Calculated properties

## tetragonal HfO<sub>3</sub>Sr (I4/mcm, No. 140), (100) face, 8.7 Å slab
MACE-MPA-0 (machine-learned potential) results
surface energy σ: 1.22 J/m2

## L12 Co<sub>3</sub>Ta, (111) face, 6.2 Å slab
SevenNet-0 (machine-learned potential) results
surface energy σ: 2.11 J/m2

## ordered Ga<sub>0.5</sub>Al<sub>0.5</sub>P<sub>0.5</sub>As<sub>0.5</sub> (P3m1, No. 156), (11-20) face, 7.9 Å slab
GGA-PBEsol results
surface energy σ: 0.73 J/m2

## C<sub>2</sub>InV (P6<sub>3</sub>mc, No. 186), (10-10) face, 11.8 Å slab
PET-OMat-S (machine-learned potential) results
surface energy σ: 1.39 J/m2

## O<sub>2</sub>Ti (Pnma, No. 62), (001) face, 4.5 Å slab
GGA-PBEsol results
surface energy σ: 0.79 J/m2
experiment: O2Ti (rutile, P42/mnm): mean surface energy 2.2 J/m² (anhydrous surface)

## BRbSe<sub>3</sub> (P2<sub>1</sub>/c, No. 14), (010) face, 12.3 Å slab
SevenNet-l3i5 (machine-learned potential) results
surface energy σ: 0.06 J/m2

## TaInSe2 (P-6m2), (11-20) surface, 8.5 Å film
GGA-PBE results
remark: doubtful: it includes the strain energy of another functional's geometry
surface energy σ: 0.83 J/m2

## Si<sub>2</sub>Zr (Cmcm, No. 63), (001) face, 5.5 Å slab
GGA-PBE results
surface energy σ: 1.62 J/m2

## ordered Sn<sub>0.5</sub>Ge<sub>0.5</sub>O<sub>2</sub> (P-42<sub>1</sub>m, No. 113), (100) face, 4.7 Å slab
SevenNet-l3i5+D3(BJ) (machine-learned potential) results
surface energy σ: 0.97 J/m2

## ordered Sc<sub>0.6</sub>Al<sub>0.4</sub>N (Immm, No. 71), (001) face, 15.2 Å slab
MACE-MPA-0+D3(BJ) (machine-learned potential) results
surface energy σ: 3.14 J/m2

## O<sub>4</sub>SiTi (Cmmm, No. 65), (010) face, 12.5 Å slab
LDA results
surface energy σ: 1.29 J/m2

## TaW (Cmmm, No. 65), (010) face, 18.5 Å slab
GGA-PBE results
surface energy σ: 2.73 J/m2

## rock-salt PbTe (Fm-3m, No. 225), (001) face, 6.4 Å slab
GGA-PBEsol results
surface energy σ: 0.19 J/m2

## InN (F-43m), (110) surface, 7.1 Å film
BLYP results
surface energy σ: 1.07 J/m2

## orthorhombic N<sub>2</sub>SiZn (Pna2<sub>1</sub>, No. 33), (100) face, 13.1 Å slab
GGA-PBEsol results
surface energy σ: 2.09 J/m2

## BrClTi (P4/nmm, No. 129), (100) face, 8.8 Å slab
LDA results
surface energy σ: 0.30 J/m2